We ran LAK on r²SCAN geometries on an O atom (bonded to 1 In and 2 Ga; 3.03 Å from the defect) at an O vacancy holding one H (charge +1; as H on metal; the missing O was bonded to 2 Ga and 1 Zn; nearest metals Ga at 1.7 Å, Zn at 2.1 Å, Ga at 2.4 Å, Zn at 3.5 Å and Zn at 3.6 Å) in amorphous InGaZnO_x (In/Ga/Zn molar ratio 1/1/2) (remark: such values missed their lab check; a learned potential made the glass) and found that its ¹⁷O NMR quadrupolar coupling parameter C_Q is 4.71 MHz.
We ran HSE06 on r²SCAN geometries on an O atom (bonded to 2 In and 1 Zn; 3.64 Å from the defect) at an O vacancy with one H 4.4 Å away (charge +1; as H on metal; the missing O was bonded to 2 Ga and 1 Zn; the metals nearest to the vacant site are Ga at 1.8 Å, Ga at 2.0 Å, Zn at 2.7 Å, Zn at 2.9 Å and Zn at 3.2 Å) in amorphous InGaZnO4 (cooled at 3 K/ps) (remark: such values missed their lab check; a learned potential made the glass) and found that its ¹⁷O NMR quadrupolar coupling parameter C_Q is 4.93 MHz.
We ran HSE06 on r²SCAN geometries on an O atom (bonded to 2 Ga and 1 Zn; 2.84 Å from the defect) at interstitial H (charge -1; as a hydroxyl; nearest metals Zn at 2.5 Å, Zn at 2.6 Å, Ga at 2.7 Å, Zn at 2.7 Å and Ga at 2.7 Å) in amorphous gallium zinc oxide with an atomic Ga:Zn ratio of 1:2 (remark: such values missed their lab check; a learned potential made the glass; metals trap two of the electrons, and in HSE06 such forms are almost never as stable as charge +1; includes a lasting rearrangement of the glass) and found that its ¹⁷O NMR quadrupolar coupling parameter C_Q is 5.87 MHz.
We ran r²SCAN with semicore states on an O atom (bonded to 1 In and 2 Ga at 1.83 to 2.21 Å) in amorphous InGaZnO_x (In/Ga/Zn molar ratio 1/4/1) (sample 4, generated by quenching, no defect introduced) (remark: such values missed their lab check; a learned potential made the glass) and found that its ¹⁷O NMR quadrupolar coupling parameter C_Q is 5.47 MHz.